According to PBE0-D3(BJ), gaseous SnEt3 has a d(Sn-C), centre to ligand of 2.183 Å, an IAO net atomic charge on the central tin atom of 0.76 e and a net Bader charge on the Sn center of 1.08 e.
At the ωB97M-V//ωB97X-D3(BJ) level, the gas-phase dissociative electron attachment e⁻ + AlCl2(NEtMe) → AlCl2⁻ + NEtMe (remark: not checked against measurements) shows a 0 K thermochemical threshold energy of 1.59 eV.
According to DD-r2SCAN, the As–vacancy pair in c-Si (in its lowest form at each charge) (remark: the spin is unsure) has a relaxation volume (charge state -1, electron reservoir at the VBM) of -21.1 Å3, a relaxation volume (charge state -1, electron reservoir at the CBM) of -18.4 Å3, a minimum dE_f/dε over defect orientations for biaxial tensile strain in the (001) plane, q = -1, EF at the VBM of 72 meV/%, an upper bound over defect orientations of the formation energy change per unit tensile biaxial strain in the (001) plane, charge -1, Fermi level at VBM of 211 meV/%, a lowest slope of formation energy vs. tensile strain among defect orientations, uniaxial stress along [110], charge -1, Fermi level at the valence band maximum of 8 meV/% and a max. dE_f/dε over orientations (uniaxial stress ∥ [110], tensile ε > 0, q = -1, EF = E_VBM) of 190 meV/%.
According to ωB97M-V//ωB97X-D3(BJ), electron-impact cracking of WClBr2 gas to WBr2⁺ + Cl + 2e⁻ (remark: not checked against measurements) has a 0 K thermochemical threshold energy of 12.37 eV.
According to ωB97M-V//ωB97X-D3(BJ), H loss from CH2SH⁺ to give H2CS⁺ in the gas phase (parent molecule: sulfanylmethyl radical) (remark: not checked against measurements) has a ΔE_diss(0 K) of 3.63 eV.
According to RPBE on r2SCAN geometries, dissolved Mo in CoSi2 (Fm-3m) (rich limits set by the pure elements or spontaneous vacancies, ignoring other compounds) (remark: not checked against measurements) has an equilibrium Ea for interstitial diffusion from the ground-state site, Co-rich of 2.93 eV and an equilibrium Ea for interstitial diffusion from the ground-state site, Si-rich of 2.69 eV.
At the r2SCAN-D4//PBE0-D3(BJ) level, the gas-phase reaction SiH3(OPh) → SiH2 + phenol (remark: not checked against measurements) shows a ΔH_rxn at 298 K of 324.7 kJ/mol.
According to r2SCAN+rVV10, a C atom (bonded to 3 H and C; 2.2 Å above the adsorbate-free surface's top heavy atom) of intact adsorbed iPrOH on dehydrated amorphous SiO2 with strained, exposed Si sites and 1.4 free OH/nm² (coverage 0.69 per nm²) (remark: one small patch, and a learned potential made the glass; the surface is metastable, as it has a lower form; at best metastable, as a reacted form is lower) has an interatomic distance between bonded C and H atoms of 1.09 Å and an internuclear distance of the carbon-carbon bond of 1.51 Å.
According to optB86b-vdW on r2SCAN geometries, Al replacing O in IrO2 (P42/mnm, no. 136) (rich limits set by the pure elements or spontaneous vacancies, ignoring other compounds) (remark: not checked against measurements) has a heat of solution of bulk aluminum at the Ir-rich limit of 0.93 eV and a heat of solution of bulk aluminum at the O-rich limit of 2.35 eV.
At the ωB97M-V//ωB97X-D3(BJ) level, gaseous SnH3Ph (name: trihydrido(phenyl)tin) (remark: not checked against measurements; the ion is at best metastable) shows an EA_ad of -0.31 eV and an anion vertical electron detachment energy (VEDE) of 1.24 eV.
At the r2SCAN meta-GGA level, a Ga atom (bonded to 5 O; 3.31 Å from the defect) at an O vacancy holding one H (charge +1; as H on metal; the missing O was bonded to 1 In, 1 Ga and 2 Zn; nearest metals Zn at 1.8 Å, In at 2.2 Å, Zn at 2.3 Å, Zn at 3.0 Å and Ga at 3.1 Å) in a-InGaZnO4 (cooling rate 3 K/ps) (remark: not checked against measurements; a learned potential made the glass; without the cell's charged background, about 0.2 eV higher per unit of positive charge; with the core hole its sign may differ) shows an initial-state Ga 1s core-level shift (CLS) from the mean Ga binding energy in the defect-free film of 0.02 eV and an initial-state contribution to the Ga 1s binding energy shift, referenced to the same atom with no defect present of -0.05 eV.
At the ωB97M-V/SMD//B3LYP-D4 level, the aqueous cleavage of the Hf-O bond of Hf(OH)3-OZr(OH)3 (a cluster model of doped or mixed HfO2) by H2O2 (keeping its O-O bond) (3 further explicit waters, etchant at 1 mol/L, a path on which the metal first binds the new group) (remark: this method missed its lab check; includes the metal's uptake of water; the metal may hold too few waters; forms with a further bridge, which can be much lower, were left out) shows a Gibbs free energy of the third intermediate (bond intact, new non-water ligand on the metal) relative to the separated reactants at 25 °C of -89.3 kJ/mol, a relative Gibbs energy of TS4 (2 H transfers, 25 °C, separated reactants taken as zero) of -39.7 kJ/mol, a Gibbs energy of the fourth intermediate relative to the separated reactants (with the bond whole and a new group other than water on the metal, 25 °C) of -42.3 kJ/mol, a free energy of TS5 (Hf-O bond breaking) at 25 °C with respect to the separated reactants of -32.2 kJ/mol and a free energy of the product complex with respect to the isolated reactants at 25 °C of -58.4 kJ/mol.